When RuRhAgAl (F-43m) is calculated with DFT (PBEsol), the c44 is 116.4 GPa, the ν (Hill average) is 0.352, the longitudinal acoustic velocity (polycrystalline average) is 5.460 km s⁻¹, the transverse wave speed cT in a polycrystalline solid is 2.610 km s⁻¹ and the Debye temperature from elastic constants is 360.7 K.